Calculations on gaseous MoCl5(NiPr2) (name: pentachloro(diisopropylamido)molybdenum) with ωB97M-V without VV10//ωB97X-D3(BJ) (remark: spin-contaminated) yield a dipole moment μ of 6.30 D.
With r²SCAN molecular dynamics, we obtain for the recoil ejection of HfCl from the surface of monoclinic HfO2(-111) after chlorination, with terminal and bridging Cl densities of 2.3 and 6.9 per nm² (HfCl (bridging ligands included) given a 15.58 eV kick normal to and out of the surface, 6 Hf-O, 1 Hf-Cl and 1 Cl-Hf bonds to the surface, Hf lying 2.88 Å below the top atom, 1.31 nm² lateral cell, 0 K, one MD run, desorbing fragment = kicked atoms with retained ligands, minus any that broke loose) (remark: may be off, as the trajectory didn't conserve energy well) a fragment rise at 137.69 fs of 3.55 Å, a fragment rise at 167.68 fs of 4.01 Å, a fragment rise at 203.68 fs of 4.54 Å, a fragment rise at 236.68 fs of 5.03 Å, a fragment rise at 272.68 fs of 5.54 Å and a fragment rise at 308.68 fs of 6.04 Å.